Computed values

Calculations on the (101) surface plane of ordered CuAlTe₁.₅Se₀.₅ (space group C2) with r2SCAN+rVV10 yield a surface energy σ of 0.56 J/m^2.
Calculations on the (111) surface plane of ZrSb₂O₇ (space group C2/c) with DFT-r2SCAN yield a surface energy σ of 1.19 J/m^2.
With DFT-r2SCAN, we obtain for the (110) surface plane of LaNiPb₃ (space group Cmmm) (spin polarisation off) a surface energy σ of 0.61 J/m^2.
Calculations on the (012) surface plane of Cs₂TeO₄ (caesium tellurate) (space group Pnma) with r2SCAN+rVV10 yield a surface energy σ of 0.35 J/m^2.
With DFT-r2SCAN, we obtain for the (11-3) surface of SrCa(O2)(OH)2 (space group C2/m) a surface energy σ of 0.43 J/m^2.
Calculations on the (001) surface plane of SiTe₂ (silicon ditelluride) (space group P2₁/c) with r2SCAN+rVV10 yield a surface energy σ of 0.11 J/m^2.
With r2SCAN+rVV10, we obtain for the (01-12) surface plane of corundum-type divanadium trioxide a surface energy σ of 1.63 J/m^2.
With DFT-r2SCAN, we obtain for the (100) surface plane of La₆Ni₂Bi (space group Immm) (spin polarisation off) a surface energy σ of 0.70 J/m^2.
Calculations on the (111) surface of MgPtGa2 (space group Cmcm) with DFT-r2SCAN yield a surface energy σ of 1.13 J/m^2.
Calculations on the (001) surface plane of β′-molybdic anhydride (space group P2₁/c) with DFT-r2SCAN (remark: may be polar) yield a surface energy σ of 1.81 J/m^2.
With DFT-r2SCAN, we obtain for the (311) surface plane of spinel LiTi₂O₄ a surface energy σ of 1.27 J/m^2.
With DFT-r2SCAN, we obtain for the (01-12) surface plane of TiRu₄Ga₅ (space group P-3m1) a surface energy σ of 1.58 J/m^2.
Calculations on the (111) surface plane of Ti₄Ru₇As₆ (space group Im-3m) with DFT-r2SCAN yield a surface energy σ of 1.46 J/m^2.
With DFT-r2SCAN, we obtain for the (010) surface plane of SrCaBiTaO₆ (space group P2₁) a surface energy σ of 0.84 J/m^2.
Calculations on the (1-12) surface plane of Y₅Ge₄Se₁₄ (space group P1) with r2SCAN+rVV10 yield a surface energy σ of 0.57 J/m^2.
With DFT-r2SCAN, we obtain for the (100) surface plane of ordered In₀.₅Al₀.₅F₂ (space group Cc) (remark: may be polar) a surface energy σ of 1.65 J/m^2.
Calculations on the (001) surface plane of Zr₂Ge₃ (space group Pmmn) with DFT-r2SCAN yield a surface energy σ of 1.27 J/m^2.
With r2SCAN+rVV10, we obtain for the (001) surface of AgHgI2 (space group P-1) a surface energy σ of 0.23 J/m^2.
With DFT-r2SCAN, we obtain for the (02-21) surface of Hf2W3Al (space group R-3m) a surface energy σ of 2.73 J/m^2.
With DFT-r2SCAN, we obtain for the (001) surface plane of Ag₂ZnSiSe₄ (space group I-4) (remark: may be polar) a surface energy σ of 0.50 J/m^2.
With DFT-r2SCAN, we obtain for the (10-14) surface plane of CaLaSb₂ (space group R-3m) a surface energy σ of 0.49 J/m^2.
With r2SCAN+rVV10, we obtain for the (111) surface of K3BiS3 (space group P213) a surface energy σ of 0.43 J/m^2.
Experiment gives ZrO2 (monoclinic, P21/c) a mean surface energy of 3.4 J/m² (surface enthalpy, anhydrous surface, averaged over facets, calorimetry on nanoparticles). Calculations on the (111) surface of monoclinic ZrO2 (space group P21/c) with DFT-r2SCAN yield a surface energy σ of 1.35 J/m^2.
With DFT-r2SCAN, we obtain for the (211) surface plane of Ni₆IrZn₃Ga₂ (space group Pmmm) (spin polarisation off) a surface energy σ of 1.85 J/m^2.